Computed values

* Sr2CaO3 (P-3m1), +1% biaxial strain parallel to (0001), zero out-of-plane strain: PBEsol+D3 calculated band gap Eg 3.3 eV
* WPt2Cu (Pmmm): HSE06 calculated band gap Eg 0.0 eV
* GaNbO4 (P21212): evGW0@r2SCAN calculated band gap Eg 3.8 eV
* Sr2Cu2SiGe (P-6m2): HISS calculated band gap Eg 0.0 eV
* Rb2BrI (R-3m): GLLB-SC calculated band gap Eg 7.4 eV
* Rb2LiYBr6 elpasolite (Fm-3m): LDA calculated band gap Eg 3.9 eV
* Ta2NbRu (P4/mmm), -1.5% biaxial strain in the (100) plane: HSE06 calculated band gap Eg 0.0 eV
* zinc-blende InP (F-43m), -2% biaxial strain in the (110) plane: GLLB-SC calculated band gap Eg 1.4 eV; vs observed: unstrained InP (F-43m): band gap = 1.35 eV (300 K)
* Mg2CdZnTe4 (R3m): HSE06 calculated band gap Eg 0.0 eV
* Nb3CuAu2Zn6 (Cmmm): BEEF-vdW calculated band gap Eg 0.0 eV
* YNiBi (P63/mmc): TPSS calculated band gap Eg 0.0 eV
* Ca3PBrI2 (Pm): PBEsol+D3(BJ) calculated band gap Eg 2.1 eV
* MgCN2 (Pnma): DD-r2SCANH calculated band gap Eg 7.2 eV
* Ge3C (P3m1), (10-10) in-plane biaxial strain of -1.6%: PBEsol calculated band gap Eg 0.0 eV
* Cs3Au3P2 (R-3m), under uniaxial strain of +2.25% in the [11-20] direction, other dimensions fixed: PBEsol calculated band gap Eg 1.1 eV
* Sc4As3N (Pm-3m): r2SCAN calculated band gap Eg 0.0 eV
* Sc2AlN3 (P-3m1), +2.4% biaxial strain parallel to (0001), zero out-of-plane strain: r2SCAN calculated band gap Eg 0.8 eV
* CdInGaSe2Te2 (C2), 2 GPa: HSE06 calculated band gap Eg 1.9 eV
* V3Cr2W7 (Immm): PBEsol+DMFT calculated band gap Eg 0.0 eV
* MgTe (Fm-3m), (111) in-plane biaxial strain of +3%: HSE06 calculated band gap Eg 0.7 eV; vs observed: unstrained MgTe (phase not stated): band gap = 3.6 eV
* LiYOSe (R3m): DD-r2SCANH calculated band gap Eg 3.8 eV
* SnSi6C (Pm): GFN1-xTB (tight binding) calculated band gap Eg 0.0 eV
* kesterite-type Cu2ZnSnSe4, +1% biaxial strain parallel to (100), zero out-of-plane strain: r2SCAN+rVV10 (remark: doubtful: the gap is so narrow that the bands may be crossed or inverted) calculated band gap Eg 0.0 eV; vs observed: unstrained Cu2ZnSnSe4 (kesterite, I-4): band gap = 1.0 eV (approximate value)
* Ag2CS3 (P21/m): vdW-DF2 calculated band gap Eg 0.4 eV
* Cs2K2NaLi3Te4 (Fmm2): vdW-DF2 calculated band gap Eg 1.8 eV
* K2Pt3Se4 (Fmmm), fixed Rb2Pt3Se4 cell: HSE06 calculated band gap Eg 1.9 eV
* Rb3AuC4N4 (R3c), on the lattice of K3AuC4N4: GW (G₀W₀@r2SCAN) calculated band gap Eg 6.8 eV
* FeB-type TiSi (Pnma), (001) in-plane biaxial strain of -1%: HSE06 calculated band gap Eg 0.0 eV; vs observed: unstrained TiSi (Pnma): band gap = 0 eV (metallic, no gap)
* CuAu2InSb2 (P-4m2), fixed AgAu2InSb2 cell: HSE06 calculated band gap Eg 0.0 eV
* h-ScN: M06-2X calculated band gap Eg 4.3 eV; vs observed: ScN (Fm-3m): band gap = 0.9 eV
* Cs3RbPd2Te4 (C2), at 1 GPa: HSE06 calculated band gap Eg 1.3 eV
* B2 CoAl (Pm-3m), [001]–[110] shear strain: +4.5%: HSEsol calculated band gap Eg 0.0 eV; vs observed: unstrained CoAl (Pm-3m): band gap = 0 eV (metallic, no gap)